First-principles data

Within HSE06-D3(BJ)//r2SCAN+rVV10, the etch step (*O)2HfF2 + HF(g) + H2O(g) → (*O)HfF3 + *OH + H2O(g) (HF breaking the Hf-O back bond, with H2O as the proton's relay; once the site has reacted with 1 HF; Hf in place of the reacting Si atom; the site also has a dative bond to *OH) on α-cristobalite SiO2(101) with 4.9 single silanols per nm² (1.63 nm² cell) (remark: not checked against measurements) is found to have a co-adsorption energy of both molecules before reaction (negative if bound) of -1.43 eV, a reaction energy (from the separated reactants to the separated products) of -0.45 eV, a reaction energy (from the separated reactants to the adsorbed products, before desorption) of -0.96 eV and a desorption energy of the gaseous product of 0.51 eV.
Within DD-r2SCAN, interstitial H in wurtzite AlN (space group P63mc) (net spin 0 μB at charge +1 and 1 μB at charge 0, in a metastable form at charge 0) (remark: one charge is never the lowest (negative U); such barriers missed their lab check, and real ones can be far lower) is found to have a classical capture barrier from the configuration-coordinate curves (hole capture at charge 0) of 2.37 eV.
the Cl_O defect in a-In-Ga-Zn-O with a cation ratio of In:Ga:Zn = 5:1:3 (O site, original bond lengths 1.79 Å (Ga), 1.88 Å (Zn), 2.10 Å (In)) was studied in DD-PBE0 (remark: a learned potential made the glass; not checked against measurements; one site in one model), where its transition level below conduction band (+1/-1) equals -0.69 eV.
Within G0W0 from r2SCAN + r2SCAN relaxation energies, a bromine-on-oxygen substitution in anatase (TiO2) (remark: the host's gap is unsure; not converged with the cell's size; not checked against measurements) is found to have a transition level above valence band (+5/+3) of 0.90 eV.
Within CCSD(T)//ωB97X-D3(BJ), the gas-phase dissociation Zn(OEt) → Zn + OEt (remark: not checked against measurements; a structure keeps a stray imaginary mode) is found to have a bond dissociation energy at 0 K of 1.30 eV.
The reaction [C4H9S]* + Ru(PhEt)(Et-chd) → [C4H9S]Ru(PhEt)* + Et-chd (Ru(PhEt)(Et-chd) = (1-ethyl-1,4-cyclohexadiene)(ethylbenzene)ruthenium) at a full inhibitor layer of butanethiol (bound by BuSH → C4H9S* + ½ H2; 5.6 per nm²), less one molecule per cell, on bare TiN(100) slab (1.78 nm² of surface per supercell) was studied in optB88-vdW//r2SCAN+rVV10 (remark: not checked against measurements; from a constrained structure, not a true saddle; its electronic state is in doubt; the reference layer relaxed to a lower form), where its transition-state energy (relative to the separated reactants) equals 3.55 eV and its activation barrier (from the adsorbed state) equals 4.45 eV.
Ag on Si's site in diamond cubic Si (space group Fd-3m) (charge 0, spin 1/2, about Cs symmetry, nucleus: Si with 4 Si at 2.35 to 2.36 Å, 6.71 Å from the atom with the most spin, mean of 2 alike) was studied in HSE06 hybrid DFT (remark: not the lowest state that a search found; not HSE06's ground state; may be spin-contaminated; sensitive to the k-mesh), where its net spin on the atom (in its Voronoi cell) equals 0.030 electrons, its net s spin on the atom (in its PAW sphere) equals 0.002 electrons, its net p spin on the atom (in its PAW sphere) equals 0.012 electrons and its net d spin on the atom (in its PAW sphere) equals 0.001 electrons.
The reaction HfCl4 → HfCl3* + Cl* at a full inhibitor layer of ethanol (bound by EtOH → C2H5O* + ½ H2; 6.7 per nm²), less one molecule per cell, on clean W(110) (1.48 nm² surface unit cell, gas-phase pressure of 10 Pa) was studied in transition-state theory on rev-vdW-DF2//r2SCAN+rVV10 (remark: not checked against measurements; from a constrained structure, not a true saddle; the inhibitors move aside, over an unknown barrier; the reference layer relaxed to a lower form; the top may be a constrained point on the way into the layer; with estimated vibrations), where its Arrhenius activation energy of the reaction from the adsorbed state (250 °C) equals 0.67 eV, its log10 of the rate constant of the reaction from the adsorbed state in s⁻¹ (250 °C) equals 5.7, its log10 of the reverse rate constant in s⁻¹ (250 °C) equals -1.6 and its log10 of the reaction probability per collision (250 °C) equals -8.7.
Within ωB97X-D3(BJ), gaseous MoF2(OH)⁺ (triplet, cation of: difluoro(hydroxo)molybdenum) is found to have a highest Hirshfeld spin population on one F atom of 0.11 and a Hirshfeld spin population on the hydroxo ligand of -0.01.
Within r2SCAN ΔSCF on r2SCAN+rVV10 geometries, a C atom (in C6H19N3Si; bonded to 3 H and N; one of 6 alike) of reacted SiH(NMe2)3 (rearranged) on Ir(111)-(2×2) with 0.25 ML of O in fcc sites (coverage = 0.98/nm2) (remark: not checked against measurements; other products may be lower) is found to have a core-level C 1s binding-energy shift (relative to C bonded to 3 H and N in gaseous SiH(NMe2)3, after adding the adsorbate-free surface's work function) of 0.21 eV, an initial-state part of the C 1s shift (relative to C bonded to 3 H and N in gaseous SiH(NMe2)3, after adding the adsorbate-free surface's work function) of 2.48 eV and a final-state (screening) part of the C 1s shift (relative to C bonded to 3 H and N in gaseous SiH(NMe2)3, after adding the adsorbate-free surface's work function) of -2.27 eV.
the reaction TiF4* + Al* → TiF3* + AlF* on Al-terminated γ-TiAl(110) was studied in optB88-vdW//rev-vdW-DF2 (remark: this method puts whole depositions too far uphill), where its reaction energy (each species adsorbed separately) equals 0.06 eV.
Within r2SCAN meta-GGA, missing O atom near the interface of amorphous HfO2 with amorphous InGaZnO4 (interface 1, depth 0.0 Å into a-HfO2, CN(Hf) = 2, CN(In) = 1, CN(Zn) = 1) (remark: one site in one model; includes a wider rearrangement of the stack; not converged with the cell's size; a lower structure may be missing; the same calculation in HSE06 missed its lab check) is found to have an effective correlation energy U (charge +1) of -3.14 eV.
the gas-phase dissociation InMe2(NiPr2)⁻ → InMe2⁻ + NiPr2 was studied in ωB97M-V//ωB97X-D3(BJ) (remark: not checked against measurements), where its dissociation energy at 0 K equals 1.75 eV.
Within RPBE//rev-vdW-DF2, H2* on CO-precovered Rh(111), 9.9 CO nm⁻² (slab area 1.01 × 10⁻¹⁴ cm² per cell) (remark: the same calculation in rev-vdW-DF2 missed its lab check on clean surfaces; it may split as it lands) is found to have a change in adsorption energy from the clean surface (positive if weaker) of 0.54 eV.
Within ωB97M-V/SMD//B3LYP-D4, the first intermediate in the aqueous cleavage of the Si-N bond of Si(NHSiH3)2(NH2)-NHSiH3 (a cluster model of silicon nitride) by HF with H3O⁺ (3 further explicit waters, etchant at 1 mol/L, its parts already together, associative path; at this point: adduct) is found to have a Si-N Wiberg bond order (bond to the leaving group) of 0.76, an intrinsic atomic orbital charge on the central Si of 1.75 e, an intrinsic atomic orbital charge on the leaving N of -1.18 e and a Si-F Wiberg bond order (new bond) of 0.42.
Manganese interstitial migration in zinc-blende Si0.5Ge0.5 (an ordered alloy, path: the lowest for long-range travel, charge +1) was studied in r2SCAN meta-GGA (remark: not checked against measurements), where its migration barrier equals 0.50 eV, its migration volume (positive if pressure raises the barrier) equals 5.9 Å³, its slope of the migration barrier with tensile biaxial strain in the (001) plane (minimum over orientations) equals -53 meV/%, its slope of the migration barrier with tensile biaxial strain in the (001) plane (maximum over orientations) equals -34 meV/%, its slope of the migration barrier with tensile strain under uniaxial stress along [110] (minimum over orientations) equals -41 meV/% and its slope of the migration barrier with tensile strain under uniaxial stress along [110] (maximum over orientations) equals -2 meV/%.
Within r2SCAN meta-GGA, substitutional Ca on the Si sublattice paired with a single Si vacancy in CaSi (space group Cmcm) (remark: not checked against measurements; uses lower magnetic states in which it wasn't relaxed) is found to have a migration volume (along c) of 6.6 Å³, a Vineyard attempt frequency (along c) of 40 THz and a magnitude of the saddle's imaginary frequency (along c) of 4.9 THz.
Within ωB97X-D3(BJ), gaseous CF3CH2OH⁺ (doublet, cation of: 2,2,2-trifluoroethanol) is found to have a C-O bond length of 1.303 Å, a O-H bond length of 0.975 Å, a C-H bond length of 1.092 Å, a C-C distance of 1.948 Å and a C-F bond length of 1.289 Å.
Within r2SCAN-D4//ωB97X-D3(BJ), the gas-phase dissociative electron attachment e⁻ + SiH(NMe2)2 → Si(NMe2)2 + H⁻ (remark: not checked against measurements) is found to have a thermochemical threshold energy at 0 K of 1.37 eV.
Within r2SCAN meta-GGA, an In atom (bonded to 4 O; 3.28 Å from the defect) at an O vacancy holding one H (charge -1; as H on metal; the missing O was bonded to 2 Ga and 1 Zn; nearest metals Zn at 1.6 Å, Ga at 1.8 Å, Ga at 1.9 Å, Zn at 3.2 Å and In at 3.3 Å) in amorphous form of InGaZnO4 (remark: such values missed their lab check, which had only other elements; a learned potential made the glass; it may ionize in a larger cell; metals trap two of the electrons, and in HSE06 such forms are almost never as stable as charge +1) is found to have a quadrupole coupling C_Q of ¹¹⁵In of -223 MHz and a field-gradient asymmetry η of 0.83.
Within PBE0-D3(BJ)//ωB97X-D3(BJ), the gas-phase ligand exchange VOCl3 + Si2H6 → VH(O)Cl2 + SiH3SiH2Cl (remark: not checked against measurements) is found to have a reaction enthalpy at 298 K of 50.0 kJ/mol.
Within ωB97M-V//ωB97X-D3(BJ), gaseous SiMe2(nBu) (name: butyldimethylsilicon) is found to have an adiabatic electron affinity of 1.01 eV.
LaBi (space group Fm-3m) (after r2SCAN structural relaxation) was studied in r2SCAN meta-GGA (remark: without dispersion, so weakly bound layers or chains may lie too far apart; its Fermi surface is small, so slight doping could change this greatly), where its mean Fermi velocity equals 4.05 ×10⁵ m/s.
Within optB86b-vdW on r2SCAN geometries, an interstitial ruthenium atom in MoC (space group P-6m2) (remark: not checked against measurements) is found to have a solution energy (against bulk Ru) of 8.96 eV.